crystal; symmetry; system; method; result; experimental value
P4ON6; Pnnm; N on O's site, in equilibrium with the phases into which the crystal would decompose; r2SCAN with HSE06 band edges; formation energy with Fermi level in mid gap 0.24 eV; -
CaAuZn4; Cmcm, #63; -; r2SCAN; "field gradient Vzz (Au) -12.7 ×10²¹ V/m²; field gradient's asymmetry (Au) 0.84"; -
SrPtAuSb2; P2_1/m, #11; 197Au Mössbauer spectroscopy; r2SCAN; "quadrupole splitting (Au) -0.41 mm/s; field gradient Vzz (Au) -3.80 ×10²¹ V/m²; field gradient's asymmetry (Au) 0.27"; -
Fe2Pd5Pt5; C2/m, #12; -; r2SCAN + SOC; "orbital moments (spins along [403], Fe) 0.077 μB; orbital moments (spins along [−0.12 0 1], Fe) 0.074 μB"; -
Na6BaHg2; P4/mmm, #123; -; r2SCAN; "quadrupole coupling size (Hg) 100 MHz; highest NQR line (Hg) 50.0 MHz"; -
SrScIrO6; P312; -; HSE06; calculated band gap 0.95 eV; -
Ca2RuCu3Ge4; P-4m2, #115; -; r2SCAN; "elastic constant (C11) 141 GPa; elastic constant (C12) 52.8 GPa; elastic constant (C44) 46.5 GPa"; -
Ti4O7; P-1; -; r2SCAN0; energy of formation -3.37 eV/atom; formation enthalpy = -3404.5 kJ/mol, or -3.2078 eV/atom (single crystal, 298.15 K, 3rd law equilibria)